Within rev-vdW-DF2, atomic C adsorbed on Mo(321) precovered with 9.0 C per nm² (1.11 nm² cell) (remark: this method missed its lab check on clean surfaces; the surface itself rearranges; the search may have missed a lower arrangement of the layer; may include a further rebuilding of the surface) is found to have a formation energy with CH4(g) and H2(g) as reference states of 0.71 eV and an adsorption energy difference from the bare surface (positive if weaker) of -0.28 eV.
H_i in a-In-Sb-O (In:Sb = 5:1) (mean over 4 sites with 3 In around the hydroxyl's O) was studied in HSE06 (remark: a learned potential made the glass; not checked against measurements), where its lowest single-step proton hopping barrier between O atoms, charge state +1 equals 0.66 eV.
The band of the O-H stretch of OH bonded to Hf (one mode per cell) at the reacting site before the step O-H* + O-Hf(OH)3* → (O)2Hf(OH)2* + H2O (earlier: HfCl4 binds at O-H and loses Cl as HCl, then H2O replaces the grafted group's Cl with OH, releasing HCl (three times)) on (-111) facet of monoclinic HfO2 hydroxylated to 2.3 terminal and 2.3 bridging OH sites per nm² (1.3 nm² cell) was studied in PBEsol (remark: such values missed their lab check in r2SCAN+rVV10), where its ω_harm equals 3844 cm^-1.
Within r²SCAN with a full core hole, a hydroxyl's O at interstitial H (charge +1) in low-density amorphous InGaZnO4 (5.24 g/cm³) (remark: such values missed their lab check; a learned potential made the glass; some sites aren't minima in HSE06; some sites include a lasting rearrangement of the glass) is found to have a lowest O K-edge XAS centroid among 36 sites (528–548 eV window, 1 eV broadening, aligned to the experimental peak of ZnO) of 538.92 eV, a max E_centroid across 36 sites for O K-edge XAS (528–548 eV, 1 eV broadening, calibrated on the measured ZnO peak) of 539.78 eV, a 1σ of the O K-edge XANES centroid (N = 36 sites) of 0.23 eV, a centre of gravity of the oxygen K-edge absorption spectrum in the range 528–548 eV (broadened by 1 eV, calibrated to the experimental ZnO peak), mean for the 5 sites with 1 Ga and 1 Zn nearest neighbours of 539.34 eV, a 4-site mean of the normalised first moment M1/M0 of the O K-edge XAS for absorbers bonded to 2 In (528–548 eV integration window, 1 eV broadening, calibrated against the measured ZnO peak) of 539.22 eV and a centre of gravity of the oxygen K-edge absorption spectrum in the range 528–548 eV (broadened by 1 eV, calibrated to the experimental ZnO peak), mean for the 6 sites with 2 In and 1 Zn nearest neighbours of 539.07 eV.
Within r²SCAN on r²SCAN+rVV10 geometries, a surface In atom (bonded to 3 As, and to F of the adsorbate; 0.4 Å below the adsorbate-free surface's top heavy atom) beside the adsorbed product of the step WF6 → WF5* + F* on bare InAs(110) (coverage 0.64 per nm²) (remark: the product may have lower forms) is found to have a ground-state partial charge on In from Bader analysis of 1.11 e and an atoms-in-molecules (AIM) charge on In with the core vacancy present and its charge counted of 1.27 e.
Within r2SCAN, an O atom (bonded to 4 Zn; 3.36 Å from the defect) at an O vacancy (charge +2; the missing O was bonded to 2 In and 2 Zn; nearest metals Zn at 2.0 Å, In at 2.4 Å, Zn at 2.6 Å, In at 2.9 Å and Zn at 3.3 Å) in amorphous indium zinc oxide with an atomic In:Zn ratio of 1:5 (remark: such values missed their lab check; a learned potential made the glass) is found to have a ¹⁷O C_Q of 1.89 MHz and an asymmetry parameter η of the electric field gradient tensor of 0.33.
The N-Ga pair (N(O)–Ga(In)) in bixbyite In2O3 (charge 0, spin 1/2, on the In site with 6 O at a mean 2.19 Å, about C1 symmetry, nucleus: In with 6 O at 2.13 to 2.23 Å, 4.19 Å from the atom with the most spin) was studied in HSE06 (remark: the isotropic part lacks core polarization), where its ¹¹⁵In isotropic hyperfine constant equals -14.4 MHz and its anisotropic ¹¹⁵In hyperfine interaction constant b (A∥ = a + 2b) equals 0.70 MHz.
Within r²SCAN molecular dynamics, the Al PKA in Al2O3 (corundum structure, bonded to 6 O, 190-atom cell at 0 K, kicked about 3° off [000-1], 61° from pointing at a bonded neighbour, on a line that passes 0.2 Å from the Al atom 3.8 Å ahead, one trajectory after a recoil of 61.6 eV) is found to have a total number of atoms left in interstitial, off-lattice or antisite positions of 4, a number of same-species replacements of 1 and a final PKA displacement of 1.9 Å.
Within RPBE, Mo3Si (space group Pm-3n, no. 223) (Cr3Si-type structure, in tension along [100], other stresses relaxed) is found to have a true tensile stress σ at ε = 15% of 31.8 GPa and a true tensile stress σ at ε = 17.5% of 33.3 GPa.
One Kr atom in amorphous La2Si2O7 (at one cell's bottleneck, in a ring of 5 La, 1 Si and 6 O atoms, centred 1.79 Å from the nearest atom of the undisturbed glass, closest contact Kr to O 2.61 Å) was studied in r²SCAN on r²SCAN+rVV10 geometries (remark: not checked against measurements; a learned potential made the glass; bonds of the glass change; the energy may include a settling of the glass; a lower path may be missing), where its bottleneck energy of the easiest permeation path through the glass, relative to the permeant in vacuum equals 4.10 eV and its migration energy Em (deepest site to the peak of the lowest-barrier path across the glass) equals 3.36 eV.
Within r²SCAN+rVV10, initially clean m-WO3(001) after O → 2 F exchange at 2.8 O sites per nm² (1.08 nm² cell) (remark: from a provisional projection) is found to have an ICOHP(F-W), mean for added F bonded to 1 W of -6.69 eV and a mean fluorine–tungsten bond order (ICOBI) for added fluorine bound to 1 W of 0.78.
the gas-phase ion-pair formation e⁻ + Ti(NMe2)2(OH) → Ti(NMe2)(OH)⁻ + NMe2⁺ (rearranged) + e⁻ was studied in PBE0-D3(BJ)//ωB97X-D3(BJ) (remark: not checked against measurements), where its thermochemical threshold at 0 K equals 9.05 eV.
acid hydrolysis of the Hf–O bond in the HfO2 cluster model Hf(OH)3-OHf(OH)3 by aqueous H3O⁺ (2 further explicit waters, etchant at 1 mol/L, hydrolysis) was studied in LC-ωPBE-D3(BJ)/SMD//B3LYP-D4 (remark: this method missed its lab check; includes the metal's uptake of water; the metal may hold too few waters; forms with a further bridge, which can be much lower, were left out), where its G(reactant complex) − G(separated reactants) at 25 °C equals -109.7 kJ/mol, its transition-state Gibbs energy with respect to the separated reactants (Hf–O scission, 25 °C) equals -54.3 kJ/mol and its ΔG of the product complex vs. separated reactants (25 °C) equals -67.8 kJ/mol.
The Se-Be pair (Se(As)–Be(Ga)) in AsGa (in its lowest form at each charge) was studied in HSE06, where its relaxation volume in charge state 0 equals -10.8 Å³, its biaxial strain coefficient of the formation energy, (001) plane, tensile strain positive, charge state q = 0 equals 56 meV/%, its lowest slope of formation energy vs. tensile strain among defect orientations, uniaxial stress along [110], charge 0 equals 27 meV/% and its highest slope of formation energy vs. tensile strain among defect orientations, uniaxial stress along [110], charge 0 equals 28 meV/%.
Within r²SCAN molecular dynamics, the Sb PKA in AlSb (space group F-43m, no. 216) (bonded to 4 Al, 144-atom cell at 0 K, kicked along [0.32 -0.48 1], 26° from pointing at a bonded neighbour, on a line that passes 1.2 Å from the Al atom 2.4 Å ahead) is found to have a maximum kinetic energy of any atom other than the PKA at a recoil energy of 6.91 eV of 1.9 eV, a maximum kinetic energy of any atom other than the PKA at a recoil energy of 8.29 eV of 2.2 eV, a maximum kinetic energy of any atom other than the PKA at a recoil energy of 9.95 eV of 2.7 eV, a maximum kinetic energy of any atom other than the PKA at a recoil energy of 11.9 eV of 3.3 eV, a maximum kinetic energy of any atom other than the PKA at a recoil energy of 13.1 eV of 3.6 eV and a maximum kinetic energy of any atom other than the PKA at a recoil energy of 14.3 eV of 3.9 eV.
the TiF3-NHTi(OH)3 + HF2⁻ reaction in water (Ti–N cleavage, cluster model of an oxidized Ti nitride surface) (3 further explicit waters, etchant at 1 mol/L, a path on which the metal first binds the new group) was studied in ωB97M-V/SMD//B3LYP-D4 (remark: this method missed its lab check; the metal has fewer neighbors than in many solids, so may react far more easily than its film; the metal may hold too few waters; ωB97M-V's barriers on metals are below measured ones; forms with a further bridge, which can be much lower, were left out), where its free energy of activation ΔG_act (25 °C, max. rise from reactants or any prior minimum) equals 49.2 kJ/mol and its lg(k/s⁻¹) per bond from Eyring theory at 25 °C and c(etchant) = 1 mol/L equals 4.2.